{"formula": "the aqueous cleavage of the Si-N bond of Si(OH)2F-NHSiH3 (a cluster model of silicon nitride) by H2F3⁻", "case": "3 further explicit waters, etchant at 1 mol/L, associative path", "xc": "r2SCAN-D4/SMD//B3LYP-D4", "remark": "this method missed its lab check; the change with temperature is unreliable; ωB97M-V's Si-N barriers are far below those from measured etch rates", "log10 of the per-bond transition state theory rate in s⁻¹ at 80 °C in 1 M etchant": 6.0}
{"formula": "ruthenium (10-10) (clean starting surface, added oxygen coverage 4.4 nm⁻²)", "case": "recoil ejection of O from the surface, PKA: outermost O with 3 O–Ru bonds to the surface, direction: outward normal, cell: 0.92 nm², temperature: 0 K", "xc": "r2SCAN+rVV10 on r2SCAN geometries", "remark": "the same calculation in r2SCAN missed its lab check on differences between elements' cohesive energies", "neutral O removal energy at frozen geometry [eV]": 6.09}
{"formula": "w-AlN", "case": "(Sc(Al) + V(Al)) complex, total magnetization (μB): 3 for q = 0, 2 for q = -1", "xc": "HISS", "remark": "the spin is unsure; this method missed its lab check", "acceptor ionization energy (0/−) [eV]": 2.23, "E_CBM - E(0/−) [eV]": 4.39}
{"formula": "amorphous In-Ga-Zn oxide (In:Ga:Zn = 3:2:1)", "case": "In atom (bonded to 7 O; 3.88 Å from the defect) at an O vacancy holding one H (charge +1; as H on metal; the missing O was bonded to 1 In, 2 Ga and 1 Zn; nearest metals Ga at 1.8 Å, In at 2.0 Å, Ga at 2.6 Å, Zn at 3.1 Å and Ga at 3.2 Å)", "xc": "r2SCAN", "remark": "not checked against measurements; a learned potential made the glass; without the cell's charged background, about 0.2 eV higher per unit of positive charge; with the core hole its sign may differ", "initial-state ΔBE(In 1s) vs. the In mean in the defect-free film [eV]": 0.17, "initial-state chemical shift of the In 1s XPS binding energy from the same atom's defect-free value [eV]": -0.09}
{"formula": "amorphous Al2O3 on amorphous SiO2", "case": "Al atom (bonded to 1 H at 1.68 Å and 4 O at 1.78 to 1.96 Å; bonded to the added H; 1.6 Å into the amorphous Al2O3 from the interface) at interstitial H (charge -1; 2.2 Å into the amorphous Al2O3 from the interface) in a stack", "xc": "PBEsol ΔSCF on HSE06 geometries", "remark": "atoms' shifts narrowly missed their lab check; one small model of the interface; includes a wider rearrangement of the stack; the frozen core made Al's shifts 12% off in test molecules", "Al 2p XPS peak shift toward higher binding energy from the average position inside the amorphous Al2O3 before the defect is introduced [eV]": -0.20, "initial-state (IS) core-level shift ΔEIS of Al 2p, with the mean binding energy inside the defect-free amorphous Al2O3 taken as zero [eV]": -0.03, "screening contribution to the Al 2p binding-energy shift with respect to the average inside the a-Al2O3 without the defect [eV]": -0.17}
{"formula": "β-Si3N4(0001) with 6.0 NH2 and 6.0 NH per nm²", "case": "band of the antisymmetric N-H stretch of hydrogen-bonded NH2 bonded to Si (one mode per cell) at the reacting site after the step N-H* + MoF6 → N-MoF5* + HF, 1.5 nm² cell", "xc": "r2SCAN+rVV10", "remark": "other bonds also changed, which the equation doesn't show; the product may have lower forms", "d(H···F/N) [Å]": 2.35}
{"formula": "hydroxylated monoclinic ZrO2(-111), with 4.5 bridging OH per nm²", "case": "reaction O-H* + Sn(NMe2)4 → O-Sn(NMe2)3* + HNMe2 (first ligand exchange), lateral cell size 1.33 nm²", "xc": "r2SCAN+rVV10", "remark": "charges from the smooth valence density", "Bader charge on the reacting H atom in the transition state [e]": 0.57, "Bader charge on the reacting Sn atom in the transition state [e]": 2.14, "Bader charge on the reacting N atom in the transition state [e]": -1.23}
{"formula": "polar Pca2₁ phase of Hf0.5Zr0.5O2 with 3.12 cat.% Sr and compensating vacancies on 1.56% of O sites", "case": "(111) thin film, -1% epitaxial strain, one Zr16Hf15SrO63 SQS supercell, lowest unconstrained path found for ferroelectric switching of 32 f.u.", "xc": "HSE06 on r2SCAN+rVV10 geometries", "calculated bandgap (at the transition state) [eV]": 5.2}
{"formula": "amorphous phase of In-Ga-Zn-O with 1:4:1 cation stoichiometry", "case": "O atom (bonded to 3 Ga and 1 Zn; 3.68 Å from the defect) at interstitial H (charge +1; as a hydroxyl; nearest metals Ga at 2.5 Å, Ga at 2.6 Å, Ga at 2.6 Å, Ga at 3.1 Å and Ga at 3.2 Å)", "xc": "r2SCAN", "remark": "such values missed their lab check; a learned potential made the glass", "¹⁷O quadrupole coupling constant (C_Q) [MHz]": 3.63, "electric field gradient asymmetry parameter": 0.78}
{"formula": "(100)-oriented Si0.5Ge0.5 with a 2×1 surface whose dimer atoms each carry one Cl", "case": "etch step Cl2(g) → Cl (held as an anion, near the surface but with no covalent bond to it) + Cl (on a further Ge and a further Si), with the surface's Ge-Si parted (the first reaction of Cl2 near the Si-Ge back bond of (*Ge)2(*GeCl)SiCl), near the site: one Ge that starts bonded to Si at 2.38, Ge at 2.44, Ge at 2.44 and Ge at 2.45 Å, 1.22 nm² cell", "xc": "r2SCAN+rVV10", "remark": "one random arrangement of the alloy", "zero-point vibrational energy (ZPVE) correction to the barrier height from the adsorbed state [eV]": 0.00, "zero-point vibrational energy (ZPVE) contribution to the transition state energy relative to isolated reactants [eV]": 0.01, "ΔE_ZPE of adsorption into the pre-reaction state [eV]": 0.01, "ΔE_ZPE for forming the product from the separated reactants [eV]": 0.02}
{"formula": "gaseous MnO2Cl", "case": "name: chlorodioxomanganese", "xc": "binary-encounter-Bethe (BEB) theory on G0W0 levels//ωB97X-D3(BJ)", "remark": "not checked against measurements; a ground state's spin is unsure", "total electron ionization cross section at 100 eV [Å²]": 9.24, "total electron ionization cross section at 200 eV [Å²]": 7.95, "total electron ionization cross section at 500 eV [Å²]": 5.03, "total electron ionization cross section at 1000 eV [Å²]": 3.15}
{"formula": "V_O carrying 2 extra H atoms near the SiO2 interface with the polar faces of GaN", "case": "interface 1 between GaN (Ga face, (0001)) and amorphous SiO2, 2.5 Å into the SiO2", "xc": "r2SCAN", "remark": "one site in one model; the defect moves or rebonds away from this site; not checked against measurements", "binding energy (positive if bound) relative to 2 separate atoms of interstitial H 3.9 Å into the amorphous SiO2 (Fermi level at mid-gap of GaN) [eV]": -1.26}
{"formula": "pristine AlAs(001) c(4×4)β", "case": "reaction AsH2C(CH3)3(g) → AsHC(CH3)3* + H* (dissociative adsorption) at the two atoms of one dimer (bare As and bare As), central dimer of the block, 1.28 nm² surface cell", "xc": "transition-state theory on HSE06-D3(BJ)//r2SCAN+rVV10", "remark": "r2SCAN+rVV10 missed its lab check on barriers", "base-10 logarithm of the rate constant (s⁻¹) at 400 °C, with the adsorbed state as the initial state": -0.8, "base-10 logarithm of the rate constant (s⁻¹) at 550 °C, with the adsorbed state as the initial state": 1.7, "base-10 logarithm of the rate constant (s⁻¹) at 700 °C, with the adsorbed state as the initial state": 3.5}
{"formula": "aqueous redox couple [TiOCl2(OH)(H2O)2]⁻/[TiCl2(OH)2(H2O)2]⁻, written as [TiOCl2(OH)(H2O)2]⁻ + H⁺ + e⁻ ⇌ [TiCl2(OH)2(H2O)2]⁻", "xc": "r2SCAN-D4/SMD//B3LYP-D4 with 12 explicit outer waters", "remark": "the method's mean absolute error on like measurements is 0.30 V", "E° vs SHE [V]": -0.60}
{"formula": "the gas-phase abstraction Sc(Me-amd)Cp2 + H → Sc(CH3NC(CH3)NCH2)Cp2 + H2", "case": "Me-amd: N,N'-dimethylacetamidinate", "xc": "PW6B95-D3(BJ)//ωB97X-D3(BJ)", "remark": "the same calculation in ωB97M-V missed its lab check on transition metals' reaction enthalpies", "enthalpy of reaction at 298 K [kJ/mol]": -84.2}
{"formula": "ZrC", "sg": "No. 225", "case": "manganese diffusion by exchange with a vacancy, substitutional on the C site, paired with V_C", "xc": "PBEsol on r2SCAN geometries", "remark": "not checked against measurements", "solute–vacancy binding enthalpy at 0 K (positive when the pair is bound) [eV]": 0.55}